{"compound": "AlBNP", "space_group": "Pmm2", "system": "+2.4% strain along [001], no Poisson relaxation", "method": "optB86b-vdW", "density of states within about 0.2 eV of the Fermi level [states/eV per atom]": 0.182, "mean Fermi velocity [10⁵ m/s]": 7.877}
{"compound": "TiHfSSe3", "space_group": "P3m1", "method": "BEEF-vdW", "density of states within about 0.2 eV of the Fermi level [states/eV per atom]": 0.155}
{"compound": "RbPdH3", "space_group": "P63/mmc", "method": "PBEsol", "density of states within about 0.2 eV of the Fermi level [states/eV per atom]": 0.106, "shear modulus (Hill average) [GPa]": 12.51, "Young's modulus (Hill average) [GPa]": 32.46, "elastic constant C11 [GPa]": 33.05, "elastic constant C12 [GPa]": 14.41, "elastic constant C13 [GPa]": 4.44}
{"compound": "Li3ScAs2", "space_group": "P-3m1", "method": "PBEsol", "density of states within about 0.2 eV of the Fermi level [states/eV per atom]": 0.065, "shear modulus (Hill average) [GPa]": 49.89, "Young's modulus (Hill average) [GPa]": 117.4, "elastic constant C11 [GPa]": 135.6, "elastic constant C12 [GPa]": 29.02, "elastic constant C13 [GPa]": 25.34}
{"compound": "ZrAgGa2", "space_group": "P4/mmm", "method": "optB86b-vdW", "density of states within about 0.2 eV of the Fermi level [states/eV per atom]": 0.362, "mean Fermi velocity [10⁵ m/s]": 6.222}
{"compound": "Ca2Ni3As", "space_group": "R-3m", "system": "lattice parameters set to Ca2Rh3As values", "method": "r2SCAN+rVV10", "density of states within about 0.2 eV of the Fermi level [states/eV per atom]": 0.617}
{"compound": "Ni2Co3Pd", "space_group": "P-6m2", "system": "-1.5% biaxial strain in the (11-20) plane, other dimensions held", "method": "r2SCAN+rVV10", "density of states within about 0.2 eV of the Fermi level [states/eV per atom]": 0.890, "spin polarisation near the Fermi level [%]": -68.91, "largest spin moment on one atom [μB]": 2.005, "energy relative to the unstrained cell [meV/atom]": 8.136, "mean in-plane stress, positive in tension [GPa]": -8.104}
{"compound": "Cu3AsS4", "space_group": "P-43m", "system": "biaxially strained by +1.6% in the (001) plane", "method": "r2SCAN", "density of states within about 0.2 eV of the Fermi level [states/eV per atom]": 0.294, "energy relative to the unstrained cell [meV/atom]": 2.591, "mean in-plane stress, positive in tension [GPa]": 1.367}
{"compound": "Lu2SiSe", "space_group": "R-3m", "method": "r2SCAN+D3(BJ)-ATM", "density of states within about 0.2 eV of the Fermi level [states/eV per atom]": 0.167, "mean Fermi velocity [10⁵ m/s]": 5.749}
{"compound": "CaCuPtSi2", "space_group": "I-4m2", "system": "biaxially strained by +1.2% in the (001) plane", "method": "r2SCAN+SOC", "density of states within about 0.2 eV of the Fermi level [states/eV per atom]": 0.411, "energy relative to the unstrained cell [meV/atom]": 2.453, "mean in-plane stress, positive in tension [GPa]": 1.961}
{"compound": "fcc gold", "system": "biaxially strained by -1.5% in the (111) plane", "method": "LDA", "density of states within about 0.2 eV of the Fermi level [states/eV per atom]": 0.278, "mean Fermi velocity [10⁵ m/s]": 13.56, "Drude plasma energy (mean over directions) [eV]": 9.061, "Drude plasma energy (in the basal plane) [eV]": 9.117, "Drude plasma energy (along c) [eV]": 8.950, "resistivity times mean free path, ρλ (mean over directions) [10⁻¹⁶ Ω m²]": 8.226, "experiment": "unstrained Au (Fm-3m): plasma energy = 9.1 eV (Drude model parameter), plasma energy = 9.03 eV, plasma energy = 8.7 eV"}
{"compound": "Ni2AuSn", "space_group": "Fm-3m", "method": "AM05", "density of states within about 0.2 eV of the Fermi level [states/eV per atom]": 0.525, "mean Fermi velocity [10⁵ m/s]": 6.708}
{"compound": "Zr4RuPd", "space_group": "P4/mmm", "method": "LDA (VWN)", "density of states within about 0.2 eV of the Fermi level [states/eV per atom]": 0.847}
{"compound": "BaPt2As2", "space_group": "I4/mmm", "method": "AM05", "density of states within about 0.2 eV of the Fermi level [states/eV per atom]": 0.464}
{"compound": "Ru3Zn", "space_group": "P4/mmm", "method": "SCAN", "density of states within about 0.2 eV of the Fermi level [states/eV per atom]": 1.097, "mean Fermi velocity [10⁵ m/s]": 3.910}
{"compound": "Zr6Sn2O", "space_group": "Fm-3m", "method": "PBEsol", "density of states within about 0.2 eV of the Fermi level [states/eV per atom]": 1.103}